Simulation summary

AgPd8 (I4/mmm, #139) by EAM (force field) => cell volume per atom 14.9 Å^3/atom
alpha-nitrogen dioxide by BEEF-vdW => K_0 11 GPa [experiment: NO2 (ionic nitrosonium nitrate, orthorhombic, Pna21): bulk modulus 45.2 GPa (298 K, Birch-Murnaghan fit, extrapolated to zero pressure, X-ray diffraction compression)]
Fe2HfO6Sr (P-6m2, #187) by rMS-RPBEl => calculated band gap 0.00 eV
GaSnTi4 (P-6m2, #187), -0.5% isotropic strain within the (0001) plane by r²SCAN => cell volume per atom 17.0 Å^3/atom
Al9NiRu2Ta4 (P4mm, #99) by r2SCAN+SOC => density of states N(E) averaged over approximately E_F ± 0.4 eV 0.621 states/eV per atom
Co4FePd2Pt3 (Pmm2, #25), pressure: 10 GPa by SevenNet-l3i5 (machine-learned potential) => cell volume per atom 12.9 Å^3/atom
AgSc4Zr (P4/mmm, #123) by HSE => E_form -0.06 eV/atom
Mo4Nb2Ta3 (P-3m1, #164) by HSE => density of states N(E) averaged over approximately E_F ± 0.2 eV 0.676 states/eV per atom